diffusion of Cu within the plane of the Σ3 (111)/[1$\bar{1}$0] symmetric tilt GB of FCC Ir by DFT-PBEsol (remark: the same calculation in r2SCAN missed its lab check) → substitutional copper energy relative to the most stable copper state there 0.00 eV, energy difference between the substitutional Cu–vacancy pair on Ir sites and the most stable state of Cu there 1.64 eV
Cu diffusion along the Σ5 (001) twist grain boundary in fcc Rh by DFT (r2SCAN) (remark: this method missed its lab check) → substitutional copper energy relative to the most stable copper state there 0.00 eV, energy difference between the substitutional Cu–vacancy pair on Rh sites and the most stable state of Cu there 1.26 eV